Computed values

With SevenNet-l3i5 (machine-learned potential), we obtain for ordered Y₃GeTe₀.₅Se₁.₅ (C2, #5) an isotropic shear modulus μ (Hill approximation) of 29.37 GPa, a Young's modulus (Voigt–Reuss–Hill average) of 75.86 GPa, a highest Γ-point phonon frequency of the simulation cell of 207.9 cm-1, a ΔH_mix relative to Y₃GeTe₂ (Immm) and Y₃GeSe₂ (Immm) of 6.842 meV per atom, a VRH Poisson's ratio of 0.291 and a longitudinal sound velocity v_l (polycrystalline) of 4.221 km s⁻¹.
Calculations on ordered BaAu₂Al₀.₅Ga₀.₅Ge (C222, #21) with PET-OMat-S (machine-learned potential) yield an isotropic shear modulus μ (Hill approximation) of 17.96 GPa, a Young's modulus (Voigt–Reuss–Hill average) of 48.66 GPa, a highest Γ-point phonon frequency of the simulation cell of 231.4 cm-1, a ΔH_mix relative to BaAu₂GaGe (I4̄m2) and BaAu₂AlGe (I4̄m2) of -2.621 meV per atom, a VRH Poisson's ratio of 0.355 and a longitudinal sound velocity v_l (polycrystalline) of 2.970 km s⁻¹.
With GGA-PBEsol, we obtain for CsAcTe₂ (P6₃/mmc, #194) an isotropic shear modulus μ (Hill approximation) of 13.19 GPa, a Young's modulus (Voigt–Reuss–Hill average) of 33.61 GPa, an elastic stiffness c11 of 41.06 GPa, an elastic stiffness c12 of 17.25 GPa and an elastic stiffness c13 of 16.77 GPa.
With r2SCAN meta-GGA, we obtain for InMnVH₆ (P312, #149) (remark: doubtful: the cell isn't fully relaxed) an isotropic shear modulus μ (Hill approximation) of 16.09 GPa, a Young's modulus (Voigt–Reuss–Hill average) of 40.95 GPa, an elastic stiffness c11 of 58.33 GPa, an elastic stiffness c12 of 17.82 GPa, an elastic stiffness c13 of 19.05 GPa and an elastic stiffness c33 of 43.67 GPa.
With SevenNet-l3i5 (machine-learned potential), we obtain for Ti2Pd2GeSi (R3m) an isotropic shear modulus μ (Hill approximation) of 38.18 GPa, a Young's modulus (Voigt–Reuss–Hill average) of 104.8 GPa, an elastic stiffness c11 of 194.3 GPa, an elastic stiffness c12 of 113.8 GPa, an elastic stiffness c13 of 107.1 GPa and an elastic stiffness c33 of 195.8 GPa.
Calculations on Cd₆S₃Se₂Te (P3m1, #156) with GGA-PBEsol yield an isotropic shear modulus μ (Hill approximation) of 15.20 GPa, a Young's modulus (Voigt–Reuss–Hill average) of 41.64 GPa, an elastic stiffness c11 of 74.46 GPa, an elastic stiffness c12 of 45.03 GPa, an elastic stiffness c13 of 38.81 GPa and an elastic stiffness c33 of 84.98 GPa.
Calculations on ordered TaW₀.₅Mo₀.₅ (P4/mmm, #123) with PET-OMAD-S (machine-learned potential) yield an isotropic shear modulus μ (Hill approximation) of 56.95 GPa, a Young's modulus (Voigt–Reuss–Hill average) of 157.5 GPa, an elastic stiffness c11 of 312.7 GPa, an elastic stiffness c12 of 179.6 GPa, an elastic stiffness c13 of 179.0 GPa and an elastic stiffness c33 of 316.0 GPa.
Calculations on LaHfPt₂Ge₂ (P3̄m1, #164) with SevenNet-l3i5 (machine-learned potential) yield an isotropic shear modulus μ (Hill approximation) of 28.43 GPa, a Young's modulus (Voigt–Reuss–Hill average) of 78.86 GPa, an elastic stiffness c11 of 199.2 GPa, an elastic stiffness c12 of 133.1 GPa, an elastic stiffness c13 of 85.36 GPa and an elastic stiffness c33 of 116.9 GPa.
With PET-OMAD-S (machine-learned potential), we obtain for AgCu₂AsS₄ (I4̄2m, #121) an isotropic shear modulus μ (Hill approximation) of 22.53 GPa, a Young's modulus (Voigt–Reuss–Hill average) of 61.50 GPa, an elastic stiffness c11 of 97.79 GPa, an elastic stiffness c12 of 72.49 GPa, an elastic stiffness c13 of 64.55 GPa and an elastic stiffness c33 of 86.89 GPa.
With PET-OMAD-S+D3(BJ) (machine-learned potential), we obtain for MgGa₂SnN₄ (I4̄2m, #121) an isotropic shear modulus μ (Hill approximation) of 76.25 GPa, a Young's modulus (Voigt–Reuss–Hill average) of 197.2 GPa, an elastic stiffness c11 of 214.1 GPa, an elastic stiffness c12 of 128.7 GPa, an elastic stiffness c13 of 129.4 GPa and an elastic stiffness c33 of 226.4 GPa.
Calculations on Cu₂TlGaSe₄ (I4̄2m, #121) with GGA-PBEsol yield an isotropic shear modulus μ (Hill approximation) of 23.02 GPa, a Young's modulus (Voigt–Reuss–Hill average) of 61.54 GPa, an elastic stiffness c11 of 82.30 GPa, an elastic stiffness c12 of 52.84 GPa, an elastic stiffness c13 of 54.08 GPa and an elastic stiffness c33 of 79.35 GPa.
Calculations on CsZnAs (P-6m2) with MACE-MPA-0 (machine-learned potential) yield an isotropic shear modulus μ (Hill approximation) of 16.21 GPa, a Young's modulus (Voigt–Reuss–Hill average) of 40.08 GPa, an elastic stiffness c11 of 71.51 GPa, an elastic stiffness c12 of 25.27 GPa, an elastic stiffness c13 of 7.14 GPa and an elastic stiffness c33 of 31.60 GPa.
With GGA-PBEsol, we obtain for KGaAsH (P3m1, #156) an isotropic shear modulus μ (Hill approximation) of 22.87 GPa, a Young's modulus (Voigt–Reuss–Hill average) of 56.07 GPa, an elastic stiffness c11 of 93.66 GPa, an elastic stiffness c12 of 26.32 GPa and an elastic stiffness c13 of 17.00 GPa.
Calculations on Ga₂Al₅As₅Sb₂ (R3m, #160) with PET-OMat-S (machine-learned potential) yield an isotropic shear modulus μ (Hill approximation) of 36.06 GPa, a Young's modulus (Voigt–Reuss–Hill average) of 90.06 GPa, an elastic stiffness c11 of 113.5 GPa, an elastic stiffness c12 of 36.49 GPa, an elastic stiffness c13 of 28.64 GPa and an elastic stiffness c33 of 122.9 GPa.
With PET-MAD-S 1.6 (machine-learned potential), we obtain for CaFI (P4/nmm, #129) an isotropic shear modulus μ (Hill approximation) of 15.99 GPa, a Young's modulus (Voigt–Reuss–Hill average) of 38.35 GPa, an elastic stiffness c11 of 79.48 GPa, an elastic stiffness c12 of 8.24 GPa, an elastic stiffness c13 of 7.85 GPa and an elastic stiffness c33 of 20.52 GPa.
Calculations on Sr₂Li₂HfSe₅ (C2/m, #12) with PET-MAD-S 1.6 (machine-learned potential) yield an isotropic shear modulus μ (Hill approximation) of 23.29 GPa, a Young's modulus (Voigt–Reuss–Hill average) of 58.83 GPa, a VRH Poisson's ratio of 0.263, a longitudinal sound velocity v_l (polycrystalline) of 3.747 km s⁻¹, a transverse sound velocity v_t of the polycrystalline aggregate of 2.124 km s⁻¹ and an elastic Debye temperature θ_D of 242.0 K.
Calculations on LaBiGa₂O₆ (R3, #146) with SevenNet-l3i5 (machine-learned potential) yield an isotropic shear modulus μ (Hill approximation) of 62.38 GPa, a Young's modulus (Voigt–Reuss–Hill average) of 160.9 GPa, an elastic stiffness c11 of 249.1 GPa, an elastic stiffness c12 of 119.7 GPa, an elastic stiffness c13 of 64.55 GPa and an elastic stiffness c33 of 183.3 GPa.
Calculations on CoAl₃ (Cmcm, #63) with EAM (force field) yield an isotropic shear modulus μ (Hill approximation) of 42.60 GPa, a Young's modulus (Voigt–Reuss–Hill average) of 111.3 GPa, a VRH Poisson's ratio of 0.306, a longitudinal sound velocity v_l (polycrystalline) of 6.314 km s⁻¹, a transverse sound velocity v_t of the polycrystalline aggregate of 3.337 km s⁻¹ and an elastic Debye temperature θ_D of 448.6 K.
Calculations on ordered Cu₂GeSe₀.₅S₀.₅Te₂ (Cm, #8) with PET-OMAD-S (machine-learned potential) yield an isotropic shear modulus μ (Hill approximation) of 20.22 GPa, a Young's modulus (Voigt–Reuss–Hill average) of 54.53 GPa, a highest Γ-point phonon frequency of the simulation cell of 293.3 cm-1, a ΔH_mix relative to Cu₂GeSeTe₂ (Imm2) and Cu₂GeSTe₂ (Imm2) of 0.666 meV per atom, a VRH Poisson's ratio of 0.348 and a longitudinal sound velocity v_l (polycrystalline) of 3.840 km s⁻¹.
Calculations on Na2O (Fm-3m) with GGA-PBEsol yield an isotropic shear modulus μ (Hill approximation) of 31.84 GPa, a Young's modulus (Voigt–Reuss–Hill average) of 78.43 GPa, an elastic stiffness c11 of 107.4 GPa, an elastic stiffness c12 of 19.32 GPa, an elastic stiffness c44 of 25.57 GPa and a highest Γ-point phonon frequency of the simulation cell of 350.9 cm-1.
With SevenNet-l3i5 (machine-learned potential), we obtain for Be₃SO₂ (Cmc2₁, #36) an isotropic shear modulus μ (Hill approximation) of 87.68 GPa, a Young's modulus (Voigt–Reuss–Hill average) of 218.2 GPa, a highest Γ-point phonon frequency of the simulation cell of 767.7 cm-1, a ΔH_mix relative to BeO (P63mc) and BeS (P63mc) of 198.5 meV per atom, a VRH Poisson's ratio of 0.244 and a longitudinal sound velocity v_l (polycrystalline) of 9.623 km s⁻¹.
Calculations on chalcopyrite AgInS2 (I-42d) with GGA-PBEsol yield an isotropic shear modulus μ (Hill approximation) of 16.32 GPa, a Young's modulus (Voigt–Reuss–Hill average) of 45.09 GPa, an elastic stiffness c11 of 75.65 GPa, an elastic stiffness c12 of 57.28 GPa, an elastic stiffness c13 of 56.97 GPa and an elastic stiffness c33 of 75.30 GPa.
With SevenNet-0 (machine-learned potential), we obtain for Sr₃ZnO (Pm3̄m, #221) an isotropic shear modulus μ (Hill approximation) of 19.14 GPa, a Young's modulus (Voigt–Reuss–Hill average) of 49.70 GPa, an elastic stiffness c11 of 64.66 GPa, an elastic stiffness c12 of 29.20 GPa, an elastic stiffness c44 of 20.15 GPa and a VRH Poisson's ratio of 0.298.
With PET-OMat-S (machine-learned potential), we obtain for ordered In₀.₂Ga₀.₆Al₀.₂Sb (Imm2, #44) an isotropic shear modulus μ (Hill approximation) of 25.17 GPa, a Young's modulus (Voigt–Reuss–Hill average) of 63.00 GPa, a VRH Poisson's ratio of 0.252, a Vickers hardness predicted by an empirical model of 3.800 GPa, a longitudinal sound velocity v_l (polycrystalline) of 3.860 km s⁻¹ and a transverse sound velocity v_t of the polycrystalline aggregate of 2.223 km s⁻¹.